Computed values

Compound	Symmetry	Case	Method	Remark	Substitution energy E_sub [eV]
anti-K2NiF4-type Ca4Bi2O	-	N_O center, 1 out of 5	r2SCAN meta-GGA	-	4.42
α-GeTe	R3m	Co substituting for Ge, 1 in 16	GGA-PBEsol	doubtful	1.31
Tl4ZrS4	C2/m	O substituting for S (2-fold site), 1 in 12	MACE-MPA-0 (machine-learned potential)	doubtful: it includes the strain energy of another functional's geometry	-2.18
zinc-blende gallium monoarsenide	-	Ti_Ga center, 1 out of 16	DFT-LDA	doubtful: it includes the strain energy of another functional's geometry	0.87